Simulation summary

BaCaSn₃ (Cmcm, orthorhombic); r2SCAN; 450 nm reflectance: 44 %; 550 nm reflectance: 41 %; 633 nm reflectance: 46 %; 650 nm reflectance: 47 %
SrInBi₄ (Cmcm, orthorhombic); r²SCAN+rVV10; n(In 5s) per atom summed over filled states: 1.7; occupied In 5s band center relative to the Fermi level: -4.64 eV; n(In 5p) per atom summed over filled states: 1.8; n(Bi 6s) per atom summed over filled states: 1.8; occupied Bi 6s band center relative to the Fermi level: -10.95 eV; n(Bi 6p) per atom summed over filled states: 3.3
VMoRh₃ (C2/c, monoclinic); r2SCAN; volume-normalised absorption cross-section of a small spherical particle in water over 400–700 nm: 6.6 μm²/μm³; volume-normalised absorption cross-section of a small spherical particle in water over 700–1350 nm: 2.8 μm²/μm³
RbBiPo₂ (R-3m, rhombohedral); HSE06; calculated energy band gap: 0.88 eV
Cu3Ag4 (I4mm); r2SCAN; Re(ε) at 633 nm: -13; imaginary relative permittivity (2nk) at 633 nm: 3.3
Ba₂YbPuO₆ (C2/m, monoclinic); HSE06; calculated energy band gap: 2.95 eV
C₈H₂₀F₆N₄O₆PRh₂ (P-1, triclinic); r²SCAN+rVV10; hull distance: 139 meV/atom; cohesive energy per atom: 4.39 eV/atom; mass per unit volume: 2.32 g/cm³
Zr2NiPdCu2Ga2 (P-4m2); r2SCAN; elastic constant C11: 209 GPa; elastic constant C12: 111 GPa; elastic constant C13: 141 GPa; elastic constant C33: 175 GPa; elastic constant C44: 50.6 GPa; elastic constant C66: 22.3 GPa
CuAl (Pm-3m, cubic); r2SCAN; density of states at the Fermi level: 0.26 per eV per atom
AgSeS (P2/m); r2SCAN; volume per atom: 23.1 Å³/atom
silver indium selenide (R-3m, rhombohedral); r2SCAN; n(Ag 4d) per atom summed over filled states: 9.9; occupied Ag 4d band center relative to the Fermi level: -3.44 eV; n(In 5s) per atom summed over filled states: 1.0; occupied In 5s band center relative to the Fermi level: -5.69 eV; n(In 5p) per atom summed over filled states: 1.6; n(Se 4p) per atom summed over filled states: 4.7
Ti2NiOsSb2 (I-42d); r2SCAN; n(Ti 3d) per atom summed over filled states: 2.9; band center ε_3d − E_VBM of occupied Ti states: -1.77 eV; n(Ni 3d) per atom summed over filled states: 8.9; band center ε_3d − E_VBM of occupied Ni states: -2.40 eV; n(Os 5d) per atom summed over filled states: 7.3; band center ε_5d − E_VBM of occupied Os states: -2.42 eV
Ca₄TiSn₃Si₄O₂₀ (P-1, triclinic); r2SCAN; bulk elastic modulus: 127 GPa
Ca₂Ni₉Ga (Cmmm, orthorhombic); r2SCAN; magnetization: 0.23 T; spin polarization at the Fermi level: -54 %
Pb(AsF₆)F (P-1, triclinic); HSE06; calculated direct band gap: 6.07 eV; calculated fundamental gap including spin–orbit effects: 5.87 eV; calculated lowest direct energy gap with spin–orbit effects: 5.91 eV
Tm₆PuO₁₂ (R-3, rhombohedral); r²SCAN shifted to the HSE06 gap; n_⊥c (λ = 589 nm): 2.08; RI at 589 nm (along c): 2.02
MgNiRhIn (F-43m, cubic); r2SCAN; log-log slope of magnetic moment versus volume: 6.49; bulk modulus B: 135 GPa
LaPt₂In₂ (P2₁/m, monoclinic); r2SCAN; density of states at the Fermi level: 0.38 per eV per atom
Mn2TiV3(PO4)6 (P1); r²SCAN+U; elastic constant C11: 199 GPa; elastic constant C12: 113 GPa; elastic constant C13: 97.9 GPa; elastic constant C22: 206 GPa; elastic constant C23: 111 GPa; elastic constant C33: 226 GPa
RbTlS2 (I4/mcm); r²SCAN+rVV10; E_form: -0.80 eV/atom
Ca3Rh9Sn3Si2 (P-62m); r2SCAN; ⟨q_Bader⟩(Ca): 1.36 e; ⟨q_Bader⟩(Rh): -0.83 e; ⟨q_Bader⟩(Sn): 0.54 e; ⟨q_Bader⟩(Si): 0.88 e
LaBiSe₃ (Pnma, orthorhombic); r²SCAN+rVV10; electron effective mass: 1.10 m_0
CrRuO₄ (I4₁md, tetragonal); r²SCAN+U; spin polarization at the Fermi level: 100 %
KAg₂PSe₃S (Cm, monoclinic); r²SCAN+rVV10; energy separation between the two highest valence bands: 0.96 eV
Sc4HfRu (P4/mmm); r2SCAN; elastic constant C11: 163 GPa; elastic constant C12: 33.7 GPa; elastic constant C13: 51.3 GPa; elastic constant C33: 98.7 GPa; elastic constant C44: 42.4 GPa; elastic constant C66: 20.4 GPa
BaLaPt₂Zn₂ (P-3m1, trigonal); r2SCAN; average volume of barium atoms by Bader partitioning: 27.9 Å^3; average volume of lanthanum atoms by Bader partitioning: 20.9 Å^3; average volume of platinum atoms by Bader partitioning: 30.3 Å^3; average volume of zinc atoms by Bader partitioning: 18.2 Å^3
Sn₂PTe (R-3m, rhombohedral); r²SCAN+rVV10; ħω_p (intraband, unscreened): 6.21 eV; smallest principal Drude plasma energy ħω_p: 5.54 eV; lowest plasmon energy ħω_pl: 15.74 eV; plasmonic quality factor −ε_1/ε_2 at 633 nm: 0.43; solar absorptance of an opaque sample: 32 %; VLT (10 nm film): 11 %
LiBaGdO₃ (Cmcm, orthorhombic); r2SCAN; magnitude of the Ba quadrupole coupling constant: 26.0 MHz; max. NQR freq. (Ba): 14.3 MHz; V_zz(Gd): 13.3 ×10²¹ V/m²; EFG asymmetry parameter η at the Gd site: 0.36; magnitude of the Gd quadrupole coupling constant: 408 MHz; max. NQR freq. (Gd): 209 MHz
Ti₂Pt₃Cu₂ (C2/m, monoclinic); r2SCAN; CIE L*: 77; a* coordinate in CIELAB color space: 0.00; b* value: -1; C* (CIELAB color): 1
Er₃Fe₄Ge₄ (Immm, orthorhombic); r2SCAN; average volume of erbium atoms by Bader partitioning: 15.5 Å^3; average volume of iron atoms by Bader partitioning: 14.3 Å^3; average volume of germanium atoms by Bader partitioning: 21.5 Å^3
Cu₂PdGe (I-4m2, tetragonal); r2SCAN; n(Cu 3d) per atom summed over filled states: 9.8; occupied Cu 3d band center relative to the Fermi level: -3.07 eV; n(Pd 4d) per atom summed over filled states: 9.4; occupied Pd 4d band center relative to the Fermi level: -3.62 eV; n(Ge 4s) per atom summed over filled states: 1.5; occupied Ge 4s band center relative to the Fermi level: -9.20 eV
Mn₂Te₃ (C2/m, monoclinic); r²SCAN+rVV10; average volume of manganese atoms by Bader partitioning: 12.9 Å^3; average volume of tellurium atoms by Bader partitioning: 35.4 Å^3